Calculated properties

a-InGaZnO4 obtained at a quenching rate of 3 K ps⁻¹, Zn atom (bonded to 4 O at 1.90 to 2.08 Å), no defects, quench #7 / LAK on r2SCAN geometries (remark: such values missed their lab check; a learned potential made the glass) / quadrupole coupling C_Q of ⁶⁷Zn -23.9 MHz
gas-phase reaction MoO2Br2 + Si(OH)(OSiH3)3 → MoO2(OH)Br + SiBr(OSiH3)3, second reactant: a molecular model of a lone silanol; surface modeled: silica / ωB97X-D3(BJ) / reaction entropy at 298 K and 1 bar 4.2 J/(mol K) / zero-point contribution to the reaction enthalpy -1.8 kJ/mol
methylated amorphous SiO2 (a model of SiOCH), with 2.8 Si-CH3 and 1.4 OH per nm², reaction O-H* + Ru(dmbd)(CO)3 → O-Ru(CO)3(dmbd·H)* (Ru(dmbd)(CO)3 = tricarbonyl(2,3-dimethylbutadiene)ruthenium) at a full inhibitor layer of acetic acid (bound by AcOH + OH* → C2H3O2* + H2O; 0.7 per nm²), 1.45 nm² cell / rev-vdW-DF2//r2SCAN+rVV10 (remark: not checked against measurements; one patch of a glass that a learned potential made; the slab may have a lower form) / reaction energy (from the separated reactants to the adsorbed products) 1.55 eV
clean (100) surface of tungsten, one impact of a neutral 8 eV He atom, normal impact, in-plane distance from the aim point 0.55 Å for outermost-layer W and 1.49 Å for W at depth 1.5 Å, sample at 0 K, depths referenced to the topmost host atom, negative outward / r2SCAN molecular dynamics (remark: one trajectory, not a mean) / depth of the projectile (at 20.4 fs) -1.57 Å / depth of the projectile (at 24 fs) -1.99 Å / depth of the projectile (at 27.4 fs) -2.43 Å / depth of the projectile (at 30.9 fs) -2.87 Å / depth of the projectile (at 34.3 fs) -3.31 Å
MoSi2 [I4/mmm], randomly placed B atoms on Si sites, 3.2 per 100 lattice sites, or 5% of the Si sites, atoms at rest, averaged over directions / PBEsol + Kubo-Greenwood (remark: not checked against measurements; over 15% unsure, as the sampled cells differ; the extrapolation to zero broadening is over 20% unsure; the cells have too few levels near the Fermi level for a sure extrapolation; may be somewhat high, as the method gives the perfect crystal a resistivity too; the host has few or slow carriers, so it may be off severalfold) / residual resistivity 19.0 μΩ cm / residual resistivity per defect concentration 6.0 μΩ cm per % of sites
OH adlayer/TiSi(210) (Si-terminated, b < c < a), slab cell with a surface area of 0.97 nm² / rev-vdW-DF2 (remark: at best metastable in rev-vdW-DF2; lies above a mixture of thinner and denser layers in rev-vdW-DF2) / work function (12.3 per nm²) 3.71 eV / mean Bader charge per adsorbate (12.3 per nm²) -0.74 e
beta-Ga2O3, substitutional Pt on the Ga site, Ga site with O coordination number 6 and average bond distance 2.00 Å, supercell moment 0 μB for charge +1, 1 μB for charge 0 / r2SCAN (remark: from an extrapolated curve; such barriers missed their lab check, and real ones can be far lower) / classical capture barrier from the configuration-coordinate curves (electron capture at charge +1) 0.22 eV / Marcus capture barrier (electron capture at charge +1) 0.22 eV
Mo [Im-3m], Ru diffusing by the vacancy mechanism, Mo-site substitutional–vacancy pair, vacancy also on the Mo site / r2SCAN (remark: this method missed its lab check on differences between solutes) / activation energy of diffusion with equilibrium vacancies 3.95 eV / activation energy of diffusion at a fixed vacancy concentration 0.84 eV